Computed values

B2GP-PLYP-D3(BJ)//ωB97X-D3(BJ) gives the gas-phase dissociation SiEt(OMe)3 → SiEt(OMe)2 + OCH3 (remark: not checked against measurements) a bond cleavage energy at 0 K of 5.22 eV.
r2SCAN ΔSCF on r2SCAN+rVV10 geometries predicts that a C atom (in C2H6N; bonded to 3 H and N; one of 2 alike) of reacted Ta(NMe2)5 (split into C6H18N3Ta (on Si) and 2 × C2H6N (on Si)) on Si(100)-p(2×2) (clean, buckled dimers) (surface coverage 0.85 nm⁻²) (remark: not checked against measurements; other products may be lower) has a core-level C 1s binding-energy shift (relative to C bonded to 3 H and N in gaseous Ta(NMe2)5) of -0.49 eV, an initial-state part of the C 1s shift (relative to C bonded to 3 H and N in gaseous Ta(NMe2)5) of 1.14 eV and a final-state (screening) part of the C 1s shift (relative to C bonded to 3 H and N in gaseous Ta(NMe2)5) of -1.63 eV.